Computed values

When orthorhombic ScZr2Cu4Si4 (Immm, #71) is calculated with DFT-r2SCAN, the Im ε_inter at ħω = 0.5 eV is 49, the Im ε_inter at ħω = 0.75 eV is 21, the Im ε_inter at ħω = 1 eV is 18, the Im ε_inter at ħω = 1.25 eV is 18, the Im ε_inter at ħω = 1.5 eV is 21 and the Im ε_inter at ħω = 2 eV is 22.
When rhombohedral Y2InAs (R-3m, #166) is calculated with r2SCAN+rVV10, the Im ε_inter at ħω = 3 eV is 11 and the Im ε_inter at ħω = 5 eV is 7.3.
We ran DFT-r2SCAN on orthorhombic BaIn2GaGe (Imm2, #44) and found that its Im ε_inter at ħω = 3 eV is 15 and its Im ε_inter at ħω = 5 eV is 5.0.
We ran DFT-r2SCAN on BaAuZn (C2/m) and found that its Im ε_inter at ħω = 3 eV is 6.2 and its Im ε_inter at ħω = 5 eV is 4.5.
When orthorhombic Ta6RhIr5 (Immm, #71) is calculated with DFT-r2SCAN, the Im ε_inter at ħω = 0.5 eV is 39, the Im ε_inter at ħω = 0.75 eV is 18, the Im ε_inter at ħω = 1 eV is 9.9, the Im ε_inter at ħω = 1.25 eV is 6.3, the Im ε_inter at ħω = 1.5 eV is 6.7 and the Im ε_inter at ħω = 2 eV is 15.
We ran DFT-r2SCAN on orthorhombic La3Ru3Al (Cmcm, #63) and found that its Im ε_inter at ħω = 3 eV is 17 and its Im ε_inter at ħω = 5 eV is 7.1.
When cubic Ta3Ru (Pm-3n, #223) is calculated with DFT-r2SCAN, the Im ε_inter at ħω = 3 eV is 22 and the Im ε_inter at ħω = 5 eV is 8.8.
When orthorhombic YAuAl4 (Cmcm, #63) is calculated with DFT-r2SCAN, the Im ε_inter at ħω = 3 eV is 20 and the Im ε_inter at ħω = 5 eV is 6.4.